Crystal	Space group	System	Method	Remark	Result
Au3BiCa2	P6/mmm, no. 191	Ca-site Mg (Mg_Ca) (next to 8 Au, 4 Bi and 2 Ca), Mg doping level: 25%	r2SCAN+rVV10	doubtful	N(E) within ~0.4 eV of E_F 0.300 states/eV per atom
Fe4Mn2Ni5Pd	P2/m, no. 10	-	hybrid DFT (HSE06)	-	N(E) within ~0.4 eV of E_F 0.370 states/eV per atom; spin polarization P close to the Fermi level -39.22 %; highest spin magnetic moment among all atomic sites 3.826 μ_B
As2CaNi2Y	P-3m1, no. 164	-	AM05	-	N(E) within ~0.4 eV of E_F 0.592 states/eV per atom
Ag3AlCa2Ga4	P-4m2, no. 115	neutral Ca vacancy (V_Ca), cell size N_atoms = 30	DFT (r2SCAN)	-	N(E) within ~0.4 eV of E_F 0.435 states/eV per atom